{"formula": "NaTl-type LiZn(111) slab", "sg": "Fd-3m", "case": "10.5 Å slab", "xc": "PBE", "remark": "doubtful: it includes the strain energy of another functional's geometry", "γ_surf [J m⁻²]": 0.79}
{"formula": "AlBP2(11-20) slab", "sg": "P3m1", "case": "10.5 Å slab", "xc": "PBE", "remark": "doubtful: it includes the strain energy of another functional's geometry", "γ_surf [J m⁻²]": 0.44}